- hydrogen-terminated silicon (110) with one hydrogen atom on every surface atom, those unreacted Si-H bonds that were held in place (11 per cell) around the step Si-H* + HfCl4 → Si-HfCl3* + HCl, simulation cell of 1.3 nm²: finite-field PBEsol (remark: not checked against measurements; the product may have lower forms; each bond is taken as a local mode) sum of the infrared intensities of their stretching vibrations after the step, for light polarized along the surface normal 40 km/mol
- Q³ α-cristobalite SiO<sub>2</sub>(101) surface (4.9 SiOH nm⁻²), those unreacted O-H bonds that were held in place (5 per cell) around the step O-HfBr3* + H2S → O-HfBr2(SH)* + HBr (earlier: HfBr4 binds at O-H and loses Br as HBr), simulation cell of 1.6 nm²: finite-field PBEsol (remark: not checked against measurements; each bond is taken as a local mode) sum of the infrared intensities of their stretching vibrations before the step, for light polarized along the surface normal 198 km/mol